Crystal  Case  Method  Remark  Result
a-InGaZnO (In:Ga:Zn = 4:2:3)  O atom (bonded to 1 Ga and 2 Zn; 3.63 Å from the defect) at an O vacancy (charge 0; the missing O was bonded to 2 In and 2 Zn; nearest metals Zn at 1.8 Å, In at 1.9 Å, Zn at 2.1 Å, In at 2.4 Å and Ga at 3.4 Å)  HSE06 on r²SCAN geometries  such values missed their lab check; a learned potential made the glass  ¹⁷O quadrupolar coupling constant C_Q 4.72 MHz
a-InGaZnO (In:Ga:Zn = 2:1:3)  O atom (neighbours Zn at 1.94 Å (which has 4 O), In at 2.14 Å (5 O), In at 2.18 Å (6 O), In at 2.32 Å (4 O); 3.45 Å from the defect) at an O vacancy holding one H (charge -1; as H on metal; the missing O was bonded to 2 In and 2 Zn; nearest metals Zn at 1.5 Å, In at 1.7 Å, Zn at 2.1 Å, In at 2.5 Å and In at 3.5 Å)  r2SCAN meta-GGA  such values missed their lab check; a learned potential made the glass; it may ionize in a larger cell; metals trap two of the electrons, and in HSE06 such forms are almost never as stable as charge +1; the sign means little, as η is near 1  ¹⁷O quadrupolar coupling constant C_Q -1.47 MHz; EFG asymmetry parameter η 0.99
amorphous In-Zn oxide (In:Zn = 1:3)  O atom (bonded to 1 In and 3 Zn at 1.98 to 2.16 Å), defect-free, quenched sample 5  HSE06 on r²SCAN geometries  such values missed their lab check; a learned potential made the glass  ¹⁷O quadrupolar coupling constant C_Q -2.09 MHz
amorphous gallium zinc oxide with an atomic Ga:Zn ratio of 1:5  O atom (bonded to 4 Zn; 3.07 Å from the defect) at interstitial H (charge -1; as H on metal; nearest metals Zn at 1.7 Å, Zn at 1.8 Å, Zn at 2.8 Å, Zn at 3.3 Å and Zn at 3.4 Å)  LAK on r²SCAN geometries  such values missed their lab check; a learned potential made the glass; usually not the lowest form at this charge  ¹⁷O quadrupolar coupling constant C_Q 2.18 MHz
amorphous indium zinc oxide with an atomic In:Zn ratio of 5:1  O atom (bonded to 2 In and 2 Zn; 3.33 Å from the defect) at interstitial H (charge +1; as a hydroxyl; nearest metals In at 2.6 Å, In at 2.6 Å, In at 2.6 Å, In at 2.8 Å and Zn at 2.8 Å)  r2SCAN meta-GGA  such values missed their lab check; a learned potential made the glass; includes a lasting rearrangement of the glass  ¹⁷O quadrupolar coupling constant C_Q 2.47 MHz; EFG asymmetry parameter η 0.82
a-InGaZnO (In:Ga:Zn = 2:1:2)  O atom (bonded to 2 In, 1 Ga and 1 Zn; 3.39 Å from the defect) at an O vacancy with one H 3.2 Å away (charge -1; as H on metal; the missing O was bonded to 1 In, 1 Ga and 2 Zn; the metals nearest to the vacant site are Ga at 1.5 Å, In at 1.9 Å, Zn at 2.2 Å, In at 3.0 Å and In at 3.6 Å)  r2SCAN meta-GGA  such values missed their lab check; a learned potential made the glass; metals trap two of the electrons, and in HSE06 such forms are almost never as stable as charge +1  ¹⁷O quadrupolar coupling constant C_Q -1.59 MHz; EFG asymmetry parameter η 0.83
a-InGaZnO (In:Ga:Zn = 1:4:1)  O atom (bonded to 3 Ga; 3.11 Å from the defect) at an O vacancy (charge 0; the missing O was bonded to 3 Ga; nearest metals Ga at 1.5 Å, Ga at 1.6 Å, Ga at 2.6 Å, Ga at 3.5 Å and Zn at 3.5 Å)  HSE06 on r²SCAN geometries  such values missed their lab check; a learned potential made the glass; the sign means little, as η is near 1  ¹⁷O quadrupolar coupling constant C_Q 3.95 MHz
amorphous gallium zinc oxide with an atomic Ga:Zn ratio of 1:1  O atom (bonded to 2 Ga and 1 Zn; 3.59 Å from the defect) at interstitial H (charge -1; as a hydroxyl; nearest metals Zn at 2.4 Å, Ga at 2.5 Å, Ga at 2.6 Å, Zn at 2.7 Å and Ga at 3.0 Å)  HSE06 on r²SCAN geometries  such values missed their lab check; a learned potential made the glass; metals trap two of the electrons; includes a lasting rearrangement of the glass  ¹⁷O quadrupolar coupling constant C_Q 5.23 MHz
amorphous gallium zinc oxide with an atomic Ga:Zn ratio of 2:1  O atom (neighbours Ga at 1.86 Å (which has 4 O), Ga at 1.87 Å (4 O), Ga at 1.92 Å (4 O); 3.98 Å from the defect) at an O vacancy holding one H (charge +1; as H on metal; the missing O was bonded to 2 Ga and 1 Zn; nearest metals Ga at 1.7 Å, Zn at 2.0 Å, Ga at 2.5 Å, Zn at 2.9 Å and Ga at 3.1 Å)  HSE06 on r²SCAN geometries  such values missed their lab check; a learned potential made the glass; includes a lasting rearrangement of the glass  ¹⁷O quadrupolar coupling constant C_Q 5.74 MHz; EFG asymmetry parameter η 0.35
amorphous gallium zinc oxide with an atomic Ga:Zn ratio of 5:1  O atom (bonded to 2 Ga and 1 Zn; 2.31 Å from the defect) at interstitial H (charge -1; as a hydroxyl; nearest metals Ga at 2.3 Å, Ga at 2.3 Å, Zn at 3.0 Å, Ga at 3.0 Å and Ga at 3.1 Å)  HSE06 on r²SCAN geometries  such values missed their lab check; a learned potential made the glass; the structure isn't a minimum in HSE06; metals trap two of the electrons  ¹⁷O quadrupolar coupling constant C_Q 5.70 MHz
a-In$_{2}$O$_{3}$  O atom (bonded to 3 In at 2.12 to 2.21 Å), undefected host, quenched structure no. 5  HSE06 on r²SCAN geometries  such values missed their lab check; a learned potential made the glass  ¹⁷O quadrupolar coupling constant C_Q -3.14 MHz
a-InGaZnO (In:Ga:Zn = 2:1:1)  O atom (bonded to 2 In and 1 Zn; 3.59 Å from the defect) at an O vacancy holding one H (charge -1; as H on metal; the missing O was bonded to 1 In, 1 Ga and 1 Zn; nearest metals Ga at 1.5 Å, In at 1.8 Å, Zn at 2.1 Å, In at 3.6 Å and In at 3.6 Å)  HSE06 on r²SCAN geometries  such values missed their lab check; a learned potential made the glass; it may ionize in a larger cell; metals trap two of the electrons, and in HSE06 such forms are almost never as stable as charge +1  ¹⁷O quadrupolar coupling constant C_Q 5.16 MHz
a-InGaZnO (In:Ga:Zn = 10:1:1)  O atom (bonded to 4 In; 2.92 Å from the defect) at an O vacancy holding one H (charge -1; as H on metal; the missing O was bonded to 3 In; nearest metals In at 1.8 Å, In at 2.2 Å, In at 2.2 Å, In at 2.9 Å and In at 3.6 Å)  r2SCAN meta-GGA  such values missed their lab check; a learned potential made the glass; it may ionize in a larger cell; metals trap two of the electrons, and in HSE06 such forms are almost never as stable as charge +1  ¹⁷O quadrupolar coupling constant C_Q 2.92 MHz; EFG asymmetry parameter η 0.15
amorphous In-Ga-Zn oxide (In:Ga:Zn = 5:1:6)  O atom (bonded to 2 In and 1 Zn; 2.89 Å from the defect) at an O vacancy with one H 2.7 Å away (charge -1; as H on metal; the missing O was bonded to 1 In, 1 Ga and 1 Zn; the metals nearest to the vacant site are Ga at 1.6 Å, Zn at 1.7 Å, In at 2.3 Å, Zn at 3.2 Å and Zn at 3.7 Å)  LAK on r²SCAN geometries  such values missed their lab check; a learned potential made the glass; it may ionize in a larger cell; metals trap two of the electrons, and in HSE06 such forms are almost never as stable as charge +1  ¹⁷O quadrupolar coupling constant C_Q 4.55 MHz
amorphous indium zinc oxide with an atomic In:Zn ratio of 1:5  O atom (bonded to 4 Zn; 3.46 Å from the defect) at interstitial H (charge -1; as H on metal; nearest metals Zn at 1.7 Å, Zn at 1.7 Å, Zn at 1.9 Å, Zn at 3.1 Å and Zn at 3.2 Å)  r2SCAN meta-GGA  such values missed their lab check; a learned potential made the glass; usually not the lowest form at this charge; the sign means little, as η is near 1  ¹⁷O quadrupolar coupling constant C_Q -2.13 MHz; EFG asymmetry parameter η 0.96
amorphous InGaZnO4  O atom (bonded to 3 In and 1 Ga; 3.07 Å from the defect) at an O vacancy holding two H (charge 0; as one H on metal and a hydroxyl; the missing O was bonded to 3 In; nearest metals In at 2.0 Å, In at 2.2 Å, In at 2.3 Å, Zn at 3.0 Å and In at 3.2 Å)  HSE06 on r²SCAN geometries  such values missed their lab check; a learned potential made the glass; includes a lasting rearrangement of the glass  ¹⁷O quadrupolar coupling constant C_Q 2.94 MHz
amorphous In-Ga oxide (In:Ga = 1:1)  O atom (bonded to 1 In and 2 Ga; 3.11 Å from the defect) at an O vacancy holding one H (charge +1; as H on metal; the missing O was bonded to 1 In and 2 Ga; nearest metals Ga at 1.9 Å, In at 2.2 Å, Ga at 2.4 Å, Ga at 2.9 Å and Ga at 3.5 Å)  r2SCAN meta-GGA  such values missed their lab check; a learned potential made the glass  ¹⁷O quadrupolar coupling constant C_Q 4.31 MHz; EFG asymmetry parameter η 0.35
a-InGaZnO (In:Ga:Zn = 2:3:1)  O atom (bonded to 1 In and 2 Ga at 1.86 to 2.24 Å), undefected host, quenched structure no. 4  HSE06 on r²SCAN geometries  such values missed their lab check; a learned potential made the glass  ¹⁷O quadrupolar coupling constant C_Q 5.97 MHz
amorphous In-Ga-Zn oxide (In:Ga:Zn = 3:2:1)  O atom (bonded to 2 In and 2 Ga; to 2 In and 1 Ga without the defect; 2.86 Å from the defect) at an O vacancy holding one H (charge -1; as H on metal; the missing O was bonded to 2 In, 1 Ga and 1 Zn; nearest metals Zn at 1.8 Å, Ga at 2.0 Å, In at 2.2 Å, In at 2.6 Å and In at 3.3 Å)  HSE06 on r²SCAN geometries  such values missed their lab check; a learned potential made the glass; it may ionize in a larger cell; metals trap two of the electrons, and in HSE06 such forms are almost never as stable as charge +1; includes a lasting rearrangement of the glass  ¹⁷O quadrupolar coupling constant C_Q 3.22 MHz
amorphous gallium zinc oxide with an atomic Ga:Zn ratio of 1:2  O atom (bonded to 1 Ga and 3 Zn; to 1 Ga and 2 Zn without the defect; 2.49 Å from the defect) at interstitial H (charge -1; as H on metal; nearest metals Zn at 1.7 Å, Ga at 1.7 Å, Ga at 2.7 Å, Zn at 2.8 Å and Zn at 3.1 Å)  r2SCAN meta-GGA  such values missed their lab check; a learned potential made the glass; usually not the lowest form at this charge  ¹⁷O quadrupolar coupling constant C_Q 2.92 MHz; EFG asymmetry parameter η 0.46
amorphous indium zinc oxide with an atomic In:Zn ratio of 2:1  O atom (bonded to 2 In and 2 Zn at 2.00 to 2.19 Å), undefected host, quenched structure no. 4  r2SCAN meta-GGA  such values missed their lab check; a learned potential made the glass; the sign means little, as η is near 1  ¹⁷O quadrupolar coupling constant C_Q -2.39 MHz; EFG asymmetry parameter η 0.92
amorphous In-Ga-Zn oxide (In:Ga:Zn = 1:3:2)  O atom (bonded to 2 Ga and 1 Zn; 3.11 Å from the defect) at an O vacancy with one H 3.9 Å away (charge -1; as H on metal; the missing O was bonded to 1 Ga and 3 Zn; the metals nearest to the vacant site are Ga at 1.6 Å, Zn at 1.6 Å, Ga at 2.0 Å, Ga at 3.2 Å and Ga at 3.3 Å)  LAK on r²SCAN geometries  such values missed their lab check; a learned potential made the glass; it may ionize in a larger cell; metals trap two of the electrons, and in HSE06 such forms are almost never as stable as charge +1  ¹⁷O quadrupolar coupling constant C_Q -3.39 MHz
amorphous indium zinc oxide with an atomic In:Zn ratio of 1:2  O atom (bonded to 1 In and 3 Zn at 1.94 to 2.11 Å), undefected host, quenched structure no. 6  HSE06 on r²SCAN geometries  such values missed their lab check; a learned potential made the glass  ¹⁷O quadrupolar coupling constant C_Q 1.68 MHz
amorphous Ga2O3  O atom (bonded to 3 Ga at 1.88 to 1.91 Å), defect-free, quenched sample 5  HSE06 on r²SCAN geometries  such values missed their lab check; a learned potential made the glass  ¹⁷O quadrupolar coupling constant C_Q 4.85 MHz
amorphous In-Ga-Zn oxide (In:Ga:Zn = 1:1:2)  O atom (bonded to 1 In and 2 Zn; 1.67 Å from the defect) at interstitial H (charge -1; as a hydroxyl; nearest metals Zn at 2.4 Å, Zn at 2.5 Å, Zn at 2.6 Å, Zn at 2.7 Å and In at 2.8 Å)  r2SCAN meta-GGA  such values missed their lab check; a learned potential made the glass; it may ionize in a larger cell; metals trap two of the electrons, and in HSE06 such forms are almost never as stable as charge +1  ¹⁷O quadrupolar coupling constant C_Q 3.19 MHz; EFG asymmetry parameter η 0.61
a-InGaZnO (In:Ga:Zn = 3:1:1)  O atom (bonded to 4 In; 3.41 Å from the defect) at an O vacancy holding one H (charge -1; as H on metal; the missing O was bonded to 4 In; nearest metals In at 2.1 Å, In at 2.1 Å, In at 2.5 Å, In at 2.6 Å and In at 2.8 Å)  LAK on r²SCAN geometries  such values missed their lab check; a learned potential made the glass; it may ionize in a larger cell; metals trap two of the electrons, and in HSE06 such forms are almost never as stable as charge +1  ¹⁷O quadrupolar coupling constant C_Q -2.24 MHz
amorphous indium gallium oxide with an atomic In:Ga ratio of 1:2  O atom (bonded to 2 In and 1 Ga; 2.97 Å from the defect) at interstitial H (charge -1; as H on metal; nearest metals Ga at 1.7 Å, In at 2.1 Å, Ga at 2.5 Å, Ga at 3.1 Å and Ga at 3.4 Å)  r2SCAN meta-GGA  such values missed their lab check; a learned potential made the glass; usually not the lowest form at this charge  ¹⁷O quadrupolar coupling constant C_Q 5.72 MHz; EFG asymmetry parameter η 0.64
amorphous In-Ga oxide (In:Ga = 2:1)  O atom (bonded to 3 In and 1 Ga at 1.89 to 2.46 Å), defect-free, quenched sample 5  r2SCAN meta-GGA  such values missed their lab check; a learned potential made the glass  ¹⁷O quadrupolar coupling constant C_Q 1.41 MHz; EFG asymmetry parameter η 0.80
a-InGaZnO (In:Ga:Zn = 3:1:2)  O atom (bonded to 2 In and 2 Zn; 2.93 Å from the defect) at an O vacancy (charge 0; the missing O was bonded to 3 In; nearest metals In at 1.9 Å, In at 1.9 Å, In at 2.3 Å, Zn at 3.5 Å and Zn at 3.5 Å)  LAK on r²SCAN geometries  such values missed their lab check; a learned potential made the glass  ¹⁷O quadrupolar coupling constant C_Q 2.54 MHz
amorphous In-Zn oxide (In:Zn = 1:1)  O atom (bonded to 4 In; 3.35 Å from the defect) at interstitial H (charge -1; as H on metal; nearest metals Zn at 1.6 Å, Zn at 1.7 Å, In at 3.3 Å, Zn at 3.5 Å and In at 3.6 Å)  HSE06 on r²SCAN geometries  such values missed their lab check; a learned potential made the glass; usually not the lowest form at this charge  ¹⁷O quadrupolar coupling constant C_Q -2.72 MHz
amorphous indium gallium oxide with an atomic In:Ga ratio of 1:5  O atom (bonded to 3 Ga; 3.87 Å from the defect) at interstitial H (charge +1; as a hydroxyl; nearest metals Ga at 2.5 Å, Ga at 2.6 Å, In at 2.7 Å, Ga at 3.2 Å and Ga at 3.4 Å)  HSE06 on r²SCAN geometries  such values missed their lab check; a learned potential made the glass; includes a lasting rearrangement of the glass  ¹⁷O quadrupolar coupling constant C_Q 6.59 MHz
a-InGaZnO (In:Ga:Zn = 5:1:3)  O atom (bonded to 3 In and 1 Zn; 3.92 Å from the defect) at interstitial H (charge -1; as H on metal; nearest metals Zn at 1.7 Å, In at 1.9 Å, Zn at 2.5 Å, Ga at 2.9 Å and In at 3.2 Å)  r2SCAN meta-GGA  such values missed their lab check; a learned potential made the glass; usually not the lowest form at this charge  ¹⁷O quadrupolar coupling constant C_Q 2.01 MHz; EFG asymmetry parameter η 0.65